{"formula": "pristine W(110)", "case": "H2O adsorbed on a full inhibitor layer of butanal (bound by butanal → C4H7O* + ½ H2; 4.0 per nm²), 1.48 nm² cell", "xc": "optB88-vdW//r²SCAN+rVV10", "remark": "r2SCAN+rVV10 missed its lab check on layers' densities and losses", "adsorption energy of the intact molecule, negative when bound [eV]": -0.64}
{"formula": "methylated amorphous SiO2 with 2.8 Si-CH3/nm² and 1.4 OH/nm² (model of SiOCH)", "case": "tricarbonyl(1,3-cyclohexadiene)ruthenium adsorbed on a full inhibitor layer of acetic acid (bound by AcOH + OH* → C2H3O2* + H2O; 0.7 per nm²), 1.45 nm² cell", "xc": "optB88-vdW//r²SCAN+rVV10", "remark": "not checked against measurements; one patch of a glass that a learned potential made; the slab may have a lower form", "adsorption energy of the intact molecule, negative when bound [eV]": -0.77}
{"formula": "a-Al2O3 with an OH site density of 7.2 sites/nm²", "case": "Si3H8 adsorbed, 1.11 nm² cell", "xc": "r²SCAN+rVV10", "remark": "not checked against measurements; includes a surface proton's move; one patch of a glass that a learned potential made; the slab has a lower form", "adsorption energy of the intact molecule, negative when bound [eV]": -0.83}
{"formula": "β-Si3N4(0001) with 6.0 OH and 6.0 NH per nm², carrying the product of O-H* + MoO2Br2 → O-MoO2Br* + HBr", "case": "H2 adsorbed, 1.50 nm² cell", "xc": "ωB97M-V//r²SCAN+rVV10", "remark": "not checked against measurements; the reference surface relaxed to a lower form; the slab has a lower form", "adsorption energy of the intact molecule, negative when bound [eV]": -0.10}